DFT results

SevenNet-l3i5 (machine-learned potential) gives a Mg2 O3 Zn1(010) slab in C2/m, no. 12 (9.1 Å film) a surface energy of 1.72 J/m².
DFT-PBEsol gives an ordered Ga0.8Al0.2As0.8Sb0.2(010) slab in Cm, no. 8 (8.2 Å film) a surface energy of 0.67 J/m².
revPBE gives an Y2CH2(11-20) slab in P-3m1, no. 164 (3.6 Å film) (remark: doubtful: it includes the strain energy of another functional's geometry) a surface energy of 1.17 J/m².
DFT-PBE predicts that an ordered W0.5Mo0.5Si2(110) slab in Cmme, no. 67 (7.9 Å film) has a surface energy of 2.43 J/m².
DFT-PBE predicts that a P2 Zr1(010) slab in Pnma, no. 62 (3.5 Å film) (remark: doubtful: it includes the strain energy of another functional's geometry) has a surface energy of 1.10 J/m².
WC predicts that the (110) surface of B2 AuZn in Pm-3m (9.0 Å film) (remark: doubtful: it includes the strain energy of another functional's geometry) has a surface energy of 1.14 J/m².
PBE+U predicts that a Cu3 In1 O2(0001) slab in R-3m, no. 166 (13.1 Å film) (remark: doubtful: it includes the strain energy of another functional's geometry) has a surface energy of 0.18 J/m².
DFT-PBEsol gives the (11-20) surface of CuPt-ordered Ga2PAs in R3m (7.8 Å film) a surface energy of 0.75 J/m².
optB88-vdW predicts that the (101) surface of SrCo2As2 in I4/mmm (7.4 Å film) (remark: doubtful: it includes the strain energy of another functional's geometry) has a surface energy of 1.20 J/m².
DFT-PBEsol gives an Al2 Si2 Sr1(11-20) slab in P-3m1, no. 164 (8.4 Å film) a surface energy of 0.88 J/m².
PET-OMat-S (machine-learned potential) gives a Bi1 Tl1(110) slab in F-43m, no. 216 (14.5 Å film) (remark: doubtful: the cells may differ in a second way, such as a distortion that only some of them made, so their differences needn't come from the stated change) a surface energy of 0.18 J/m².
MACE-MPA-0 (machine-learned potential) gives a Mg1 Mn1 N2(110) slab in I-42d, no. 122 (9.6 Å film) a surface energy of 1.09 J/m².
DFT-PBEsol predicts that a Pd(001) slab in Fm-3m, no. 225 (5.9 Å film) has a surface energy of 1.94 J/m². Experiment gives Pd (fcc, Fm-3m) a mean surface energy of 2.1 J/m².
PET-OMat-S (machine-learned potential) predicts that an Al2 As3 In1(100) slab in I-4m2, no. 119 (8.2 Å film) has a surface energy of 0.60 J/m².
MEAM (force field) predicts that the (001) surface of Pt2Ni3 in C2/m (8.3 Å film) has a surface energy of 2.04 J/m².
DFT (r2SCAN) gives the (110) surface of CoCuAl in F-43m (9.8 Å film) (remark: doubtful: it includes the strain energy of another functional's geometry) a surface energy of 0.29 J/m².